mercury(II) telluride (HgTe), film, in (110) orientation,, thickness ≈ 7 Å, S substituted for the outermost Te
functional: DFT-PBE
mean distance to the nearest neighbour: 2.656 Å
height between the outermost atoms: 4.269 Å
distance from a replaced site to the nearest atom of the rest of the film: 2.597 Å

wurtzite cadmium(II) telluride in P6₃mc, no. 186, (10-10) surface, 11.8 Å thick
functional: DFT (LDA)
mean distance to the nearest neighbour: 2.740 Å
distance between the film's outermost nuclei: 9.694 Å
shortest distance between two atoms: 2.678 Å

MgAg in R-3m, no. 166, (10-10) surface, 4.3 Å thick
functional: DFT (LDA)
mean distance to the nearest neighbour: 2.741 Å
distance between the film's outermost nuclei: 3.080 Å
shortest distance between two atoms: 2.733 Å

ScZnInO₄ in R3m, no. 160, (11-20) surface, 5.1 Å thick
functional: DFT-PBEsol
mean distance to the nearest neighbour: 1.959 Å
distance between the film's outermost nuclei: 3.512 Å
shortest distance between two atoms: 1.879 Å

Mo₂Fe, film, in (001) orientation,, around 13 Å thick, {110} surface in the parent cubic setting, substitutional Re on the outermost Mo sites
functional: DFT-PBE
mean distance to the nearest neighbour: 2.571 Å
height between the outermost atoms: 10.49 Å
distance from a replaced site to the nearest atom of the rest of the film: 2.542 Å

γ-tin difluoride, (0 0 1) surface, 12.4 Å thick
functional: DFT-PBEsol
mean distance to the nearest neighbour: 2.074 Å
distance between the film's outermost nuclei: 12.01 Å
shortest distance between two atoms: 2.070 Å

MnBiSbTe4 in R3m, sheet, 2 layers
functional: PBE+D3(BJ)
mean distance to the nearest neighbour: 2.947 Å
height between the outermost atoms: 24.10 Å
mean spacing of the layers: 13.39 Å

Nb2WVO8 in Cmm2, (010) surface, 10.2 Å film
functional: DFT-PBEsol
remark: not the ground state
mean distance to the nearest neighbour: 1.932 Å
distance between the film's outermost nuclei: 9.548 Å
shortest distance between two atoms: 1.822 Å

RuNi in R-3m, no. 166, (11-20) surface, 6.6 Å thick
functional: DFT-PBE
mean distance to the nearest neighbour: 2.487 Å
distance between the film's outermost nuclei: 4.994 Å
shortest distance between two atoms: 2.459 Å

YIn₂GaN₄ in Cm, no. 8, (0 1 0) surface, 3.6 Å thick
functional: DFT-r2SCAN
mean distance to the nearest neighbour: 1.954 Å
distance between the film's outermost nuclei: 3.083 Å
shortest distance between two atoms: 1.828 Å

SbAsP₂ in P1, no. 1, 2D form, 2 layers thick
functional: PBE+D3(BJ)
mean distance to the nearest neighbour: 2.427 Å
height between the outermost atoms: 8.224 Å
mean spacing of the layers: 5.501 Å

FeNiB₂ in Pmc2₁, no. 26, (0 1 0) surface, 3.9 Å thick
functional: DFT-PBEsol
remark: doubtful
mean distance to the nearest neighbour: 1.862 Å
distance between the film's outermost nuclei: 2.663 Å
shortest distance between two atoms: 1.717 Å

Si6C3SnGe2 in Cm, (010) surface, 16.2 Å film
functional: DFT-PBE
mean distance to the nearest neighbour: 2.043 Å
distance between the film's outermost nuclei: 15.54 Å
shortest distance between two atoms: 1.800 Å

ordered Sr₀.₅Ca₀.₅TiO₃ in I-42m, no. 121, (1 0 0) surface, 5.4 Å thick
functional: DFT-PBEsol
mean distance to the nearest neighbour: 1.944 Å
distance between the film's outermost nuclei: 4.530 Å
shortest distance between two atoms: 1.766 Å

ordered In₀.₄Ga₀.₂Al₀.₄P in R3m, no. 160, (11-20) surface, 8.0 Å thick
functional: DFT-PBE
mean distance to the nearest neighbour: 2.395 Å
distance between the film's outermost nuclei: 6.846 Å
shortest distance between two atoms: 2.328 Å

Cr2SbTe in P-6m2, (11-20) surface, 6.0 Å film
functional: DFT-PBEsol
mean distance to the nearest neighbour: 2.658 Å
distance between the film's outermost nuclei: 4.204 Å
shortest distance between two atoms: 2.631 Å